Computed values

## Ca3Zn3Ga2 in Cmcm, No. 63
r²SCAN results
elastic stiffness C44: 27.2 GPa
elastic stiffness C55: 37.2 GPa
elastic stiffness C66: 28.4 GPa

## Sr2Pb2DyCu3O8 in P4/mmm, No. 123
r2SCAN+U results
mean net atomic charge of Sr from Bader analysis: 1.62 e
mean net atomic charge of Pb from Bader analysis: 1.17 e
mean net atomic charge of Dy from Bader analysis: 2.19 e
mean net atomic charge of Cu from Bader analysis: 0.91 e
mean net atomic charge of O from Bader analysis: -1.31 e

## C7H9Cl2GaN in C2/m, No. 12
HSE results
calculated smallest direct gap: 4.19 eV
calculated band gap with SOC: 4.19 eV

## TiGa2 in Cmmm, No. 65
r²SCAN results
Ti-3d N(E_F) per eV per Ti atom: 0.76
Ga-4s N(E_F) per eV per Ga atom: 0.025
Ga-4p N(E_F) per eV per Ga atom: 0.11

## MgZn2Ga in P4/mmm, No. 123
r²SCAN results
principal component of the electric field gradient at the magnesium site: -0.05 ×10²¹ V/m²
Mg-site field-gradient asymmetry parameter: 0.00
unsigned quadrupole coupling constant (QCC) of Mg: 0.263 MHz
frequency of the uppermost Mg NQR line: 0.079 MHz
principal component of the electric field gradient at the gallium site: 2.33 ×10²¹ V/m²
Ga-site field-gradient asymmetry parameter: 0.00

## Cu4Au3Ga in Immm
r²SCAN results
mean net atomic charge of Cu from Bader analysis: 0.23 e
mean net atomic charge of Au from Bader analysis: -0.54 e
mean net atomic charge of Ga from Bader analysis: 0.67 e

## La2Rh3IrSn4 in P-4m2, No. 115
r²SCAN results
calculated band-gap energy: 0.00 eV

## NH4Te2 in I-42m, No. 121
r2SCAN+rVV10 results
average Bader volume of N: 15.9 Å3
average Bader volume of H: 3.5 Å3
average Bader volume of Te: 40.7 Å3

## RbTlBr2 in P4/mmm, No. 123
r2SCAN + SOC results
r2SCAN+SOC band gap: 2.05 eV

## Li2PtGa in F-43m
r²SCAN results
calculated band-gap energy: 0.00 eV

## C11H21NO7 in P21
r2SCAN+rVV10 results
occupation n_2p per C atom: 2.7
carbon 2p band centre (filled states only, valence band top at zero): -5.15 eV
occupation n_1s per H atom: 0.6
hydrogen 1s band centre (filled states only, valence band top at zero): -5.36 eV
occupation n_2p per O atom: 4.7
oxygen 2p band centre (filled states only, valence band top at zero): -3.56 eV

## La2ScRhPd2Sn3 in Amm2
r²SCAN results
Sn-5p N(E_F) per eV per Sn atom: 0.34